Calculated properties

formula	symmetry	case	method	remark	substitution energy E_sub [eV]
defect chalcopyrite HgGa2S4	I-4	In substituting for Hg, 1 in 5	PBE+D3(BJ)	doubtful: it includes the strain energy of another functional's geometry	0.22
HgZn2SeTe2	Cm, monoclinic	substitutional Ag on the Hg site (AgHg), under +4.5% of biaxial strain in the (10-10) plane (on the ordered crystal's own axes), 1 in 4	PET-OMat-S (machine-learned potential)	-	0.35
Ga2Al2N3P	P3m1, trigonal	substitutional S on the P site (SP), 1 in 4	PET-OMat-S (machine-learned potential)	-	-0.95
ordered Ge0.25Si0.75	P3m1, trigonal	substitutional As on the Ge site (AsGe), under -1.5% of biaxial strain in the (0001) plane, 1 in 9	GGA-PBE	-	0.49
ordered Si2.5Ge0.5N4	Cc, monoclinic	substitutional O on the N site (ON) (site 8 of 8), 1 in 16	DFT-LDA	doubtful: it includes the strain energy of another functional's geometry	0.91
Sn2SSeTe2	P3m1, trigonal	substitutional Cl on the Te site (ClTe) (site 1 of 2), 1 in 8	r2SCAN+rVV10	doubtful: it includes the strain energy of another functional's geometry	-1.49
Ta3NbS7Se	P3m1, trigonal	substitutional Cl on the Se site (ClSe), 1 in 4	PET-OMat-S (machine-learned potential)	doubtful: it includes the strain energy of another functional's geometry	-1.08
ordered Sn0.1Ge0.7Si0.2	Cm, monoclinic	substitutional As on the Ge site (AsGe) (site 4 of 7), 1 in 21	GGA-PBEsol	-	0.56
ordered Ge0.1Si0.9	R3m, rhombohedral	substitutional Al on the Si site (AlSi) (site 9 of 9), 1 in 36	r²SCAN	doubtful: it includes the strain energy of another functional's geometry	0.99
ordered In1.5Al0.5O3	R3, rhombohedral	substitutional W on the In site (WIn) (site 1 of 3), 1 in 12	PW91	doubtful: it includes the strain energy of another functional's geometry	1.14
orthorhombic Ag3Sn	-	substitutional Zn on the Ag site (ZnAg) (site 2 of 2), 1 in 24	WC	doubtful: it includes the strain energy of another functional's geometry	0.14
In2Al2AsSb3	R3m, rhombohedral	substitutional Pb on the In site (PbIn) (site 1 of 2), 1 in 8	r²SCAN	doubtful: it includes the strain energy of another functional's geometry	1.25
akimotoite (MgSiO3)	-	substitutional Li on the Mg site (LiMg), 1 in 8	GGA-PBEsol	-	3.47
wurtzite CdS	P63mc, hexagonal	substitutional Au on the Cd site (AuCd), 1 in 18	MACE-MPA-0 (machine-learned potential)	-	1.87
Mn2IrGe	F-43m, cubic	substitutional Sn on the Ge site (SnGe), 1 in 8	r²SCAN	doubtful: it includes the strain energy of another functional's geometry	-0.01
TaWS4	P-6m2, hexagonal	substitutional Nb on the Ta site (NbTa), 1 in 4	PET-MAD-S 1.6 (machine-learned potential)	doubtful: it includes the strain energy of another functional's geometry	0.03
B2S2Te	I41md, tetragonal	substitutional Sn on the B site (SnB), 1 in 12	PET-OMat-S (machine-learned potential)	-	0.95
TaWMo2Se8	P3m1, trigonal	substitutional Bi on the Se site (BiSe) (site 5 of 8), 1 in 24	GGA-PBE	doubtful: it includes the strain energy of another functional's geometry	2.16
Ba2PdO3	Immm, orthorhombic	substitutional F on the O site (FO) (next to 1 Pd), 1 in 15	SevenNet-l3i5 (machine-learned potential)	-	-1.68
rhombohedral CsGeBr3	-	substitutional In on the Ge site (InGe), 1 in 7	PET-OMAD-S (machine-learned potential)	-	-0.26
Pb3SSeTe	P3m1, trigonal	substitutional P on the Te site (PTe), 1 in 4	PET-MAD-S 1.6 (machine-learned potential)	-	1.22
NbMoSSe3	P3m1, trigonal	substitutional Fe on the Mo site (FeMo) (next to 6 Se), 1 in 6	MACE-MPA-0 (machine-learned potential)	doubtful: it includes the strain energy of another functional's geometry	1.84
In3PSb2	P3m1, trigonal	substitutional Pb on the In site (PbIn) (next to 4 Sb), 1 in 12	GGA-PBEsol	-	0.89
Ga2InN3	P3m1, trigonal	substitutional Ge on the In site (GeIn), 1 in 4	RPBE+D3	doubtful: it includes the strain energy of another functional's geometry	-0.26